Task: estimate the r²SCAN result for a (110) slab of Au<sub>2</sub>HfZn (about 9 Å thick, with Zr for the outermost Hf).
Answer: electronic density of states near the Fermi level (within about 0.2 eV) 0.580 states/eV per atom

Task: estimate the revTPSS result for Au<sub>4</sub>In<sub>3</sub>Sn<sub>3</sub> (P3m1).
Answer: electronic density of states near the Fermi level (within about 0.4 eV) 0.336 states/eV per atom

Q: What does r²SCAN give for the (010) face of Si<sub>3</sub>Sn (Imm2) (19.8 Å film, hydrogen-capped)?
A: The calculated band gap E<sub>g</sub> is 0.5 eV.

Task: estimate the HISS+SOC result for the (100) face of Cs<sub>2</sub>Hg<sub>2</sub>SnTe<sub>4</sub> (C2/m) (8.1 Å film).
Answer: calculated band gap E<sub>g</sub> 1.9 eV

Q: What does MACE-MPA-0 (machine-learned potential) give for a neutral Au interstitial in Ba2Pt3AuGa4 (P-4m2) (30-atom cell, from the pure elements)?
A: The E<sub>f</sub> is 1.0 eV.

Q: What does PBEsol give for the (110) face of Au<sub>2</sub>Zr (I4/mmm) (10.0 Å film)?
A: The electronic density of states near the Fermi level (within about 0.2 eV) is 0.483 states/eV per atom.

Q: What does HISS give for the (100) face of CdHg<sub>4</sub>S<sub>2</sub>Se<sub>3</sub> (Imm2) (4.3 Å film)?
A: The calculated band gap E<sub>g</sub> is 2.3 eV.

Q: What does HSE06+D3 give for an isolated sheet of HfSe<sub>3</sub>TeZr (C2/m) (1 layer)?
A: The calculated minimum direct band gap is 0.650 eV.